Simulation summary

r2SCAN+D3(BJ) predicts that TeI4 [I41/amd] (+1.5% uniaxial strain along [001]) has a mean transverse strain of -0.362 %.
DFT (r2SCAN) predicts that Pt2In3 [P-3m1] (-3% uniaxial strain along [0001]) has a mean transverse strain of 1.147 %.
hybrid DFT (HSE06) predicts that ilmenite-type MgTiO3 (-1.5% uniaxial deformation along [0001]) has a mean transverse strain of 0.281 %.
DFT (r2SCAN) predicts that La4SnSe3 [I4/mmm] (-1.5% uniaxial strain along [110]) has a mean transverse strain of 0.481 %.
DFT-PBEsol predicts that GdCuSTe [R-3m] (+1% uniaxial strain along [0001]) has a mean transverse strain of -0.333 %.
DFT (r2SCAN) predicts that barium zinc selenide (Ba3ZnSe4) [R-3c, No. 167] (+1.6% uniaxial deformation along [0001]) has a mean transverse strain of -0.311 %.
DFT (r2SCAN) gives intermetallic ZrIr6Al [P4/mmm, No. 123] (-2% uniaxial deformation along [001]) a mean transverse strain of 0.775 %.
DFT (r2SCAN) predicts that D019 Ni3Sn (+1% uniaxial deformation along [0001]) has a mean transverse strain of -0.272 %.
rev-vdW-DF2 gives Ge2Sb2Se5 [P-3m1, No. 164] (+1% uniaxial deformation along [1-100]) a mean transverse strain of -0.287 %.
DFT (r2SCAN) predicts that Sc4BiS3 [I4/mmm] (+1% uniaxial strain along [110]) has a mean transverse strain of -0.296 %.
rev-vdW-DF2 predicts that ZrMo2O8 [P-3m1] (+1% uniaxial strain along [11-20]) (remark: doubtful: the cells may differ in a second way, such as a distortion that only some of them made, so their differences needn't come from the stated change) has a mean transverse strain of -3.282 %.
hybrid DFT (HSE06) gives MgHg3S4 [R3m] (+2% uniaxial strain along [1-100]) a mean transverse strain of -0.706 %.